First-principles data

crystal  symmetry  functional  result
MnHfSe₃  Ama2  r2SCAN+rVV10  b-axis hole effective mass 1.0 m_e; m_h* along a 1.0 m_e; effective hole mass along the crystallographic c axis 3.7 m_e
Al₂SeSBr₂  Cm  r2SCAN+rVV10  b-axis hole effective mass 0.71 m_e; effective mass of holes at 16° to the c-axis 5.9 m_e; hole effective mass at 16° from the normal to the bc plane 8.3 m_e
Bi₂Ge₂S₅  P3̄m1  r2SCAN+rVV10  valence-band hole effective mass within the ab plane 0.61 m_e; effective hole mass along the crystallographic c axis 0.35 m_e
Sr₆Bi₂AsN  P2₁/c  r2SCAN+rVV10  effective mass of holes at 7° to the c-axis 0.65 m_e; b-axis hole effective mass 0.66 m_e; hole effective mass at 7° from the normal to the bc plane 0.95 m_e
Ba₂Ce₃S₈  C2/m  r2SCAN+rVV10  m_h at 10° to [100] 1.7 m_e; b-axis hole effective mass 1.8 m_e; effective hole mass along a direction tilted 10° from the normal to the a–b plane 5.2 m_e
C13H11BrO2S  P-1  r2SCAN+rVV10  effective hole mass 21° away from the [11̄1] direction 21 m_e; effective hole mass 11° away from the [110] direction 25 m_e
LiCa2InO4  P2/m  r2SCAN meta-GGA  effective hole mass 3° away from the [101] direction 1.7 m_e; b-axis hole effective mass 1.9 m_e; effective hole mass 4° away from the [101̄] direction 17 m_e
Fr₄CoO₄  C2/m  r2SCAN+U+rVV10  b-axis hole effective mass 9.2 m_e